Simulation summary

Calculations on a substitutional Ba impurity at the Hf site neighboring an O monovacancy in monoclinic hafnium dioxide [P2_1/c] (defect charge -1, S = 1/2, O position (3 × Hf, d_avg = 2.08 Å), ~C1 point symmetry) with r2SCAN on HSE06 geometries yield an integrated spin density summed over all Ba sites of 0.17 electrons, an integrated spin density summed over all Hf sites of 0.54 electrons and an integrated spin density summed over all O sites of 0.30 electrons.
With GGA-PBEsol, we obtain for Ni3Al [Pm-3m] (L12 structure, in shear on (111) along [1-10], other stresses relaxed) a minimum eigenvalue of the acoustic tensor at 10.5% shear strain of 15.4 GPa.